DFT results

| Crystal | Space group | System | Functional | Remark | Result |
|---|---|---|---|---|---|
| ScTaC2 | R-3m | -0.8% biaxial strain in the (0001) plane | PET-OMAD-S (machine-learned potential) | without LO-TO splitting | top optical phonon 719 cm⁻¹ |
| scandium yttrium nitride (Sc2YN3) | #12 | on the lattice of Sc2InN3 | PBE | - | mean distance to the nearest neighbour 2.251 Å; mean distance from the Y site to its 6 nearest neighbours 2.331 Å |
| distrontium rhodate (Sr2RhO4) | #139 | - | PBEsol | - | net moment 0.1 μB per atom |
| tantalum niobium oxide (TaNbO5) | #11 | +1.6% biaxial strain in the (001) plane | PBEsol | - | computed band gap 2.1 eV |
| GeBiSbTe4 | #119 | - | SevenNet-0 (machine-learned potential) | - | volume 33 Å³ per atom |
| AgGaSeTe | #9 | -2.4% biaxial strain in the (001) plane | HSE06@PBE | - | computed smallest direct gap 1.197 eV |
| Ge3Ta5C5Sn3 | #156 | - | rev-vdW-DF2 | - | density 8.987 g/cm³; mean distance to the nearest neighbour 2.232 Å; lattice constant a 3.333 Å; lattice constant c 29.55 Å; mean distance from the Ta site to its first shell of neighbours 2.226 Å |
| Ca3SeTe2 | #187 | - | GW (G₀W₀@PBE) | - | computed band gap 2.8 eV |